Computed values

Formula & Case & Method & Remark & Result \\
\hline
Si(100)-(2×1), with one H on each dimer atom & band of the C-H stretch of CH2 bonded to C and N (the highest in wavenumber of 4 such; one mode per cell) at the reacting site after the step Si-H* + Hf(NEt2)4 → Si-Hf(NEt2)3* + HNEt2, 1.2 nm² cell & DFT (PBEsol) & not checked against measurements; the product may have lower forms & infrared intensity per cell for polarization perpendicular to the surface 2.2 km/mol \\
α-cristobalite SiO2(101) with 4.9 single silanols per nm² & band of the bend of OH bonded to Si (mixed with the Si-O stretch of OH bonded to Si; motion of the slab's own bonds; the 2nd highest in wavenumber of 3 such; one mode per cell) at the reacting site before the step Hf-O-H* + TiCl4 → Hf-O-TiCl3* + HCl (earlier: HfCl4 binds at O-H and loses Cl as HCl, then H2O replaces the grafted group's Cl with OH, releasing HCl (three times)), 1.6 nm² cell & DFT (PBEsol) & not checked against measurements; rough, from few k-points & per-cell infrared absorption intensity summed over x and y in the surface plane 87 km/mol \\